Calculated properties

With HSE06, we obtain for MgCd2HgTe4 [Pm] a shortest center-to-vertex distance in the Hg coordination polyhedron of 2.840 Å and a distance from Hg to its farthest first-shell neighbor of 2.849 Å.
Calculations on monoclinic HgMgO<sub>3</sub>Zn [P2/m] (under uniaxial strain of +2% in the [001] direction) with r2SCAN (remark: doubtful: two programs disagree under PBEsol) yield a shortest center-to-vertex distance in the Hg coordination polyhedron of 1.991 Å and a distance from Hg to its farthest first-shell neighbor of 1.994 Å.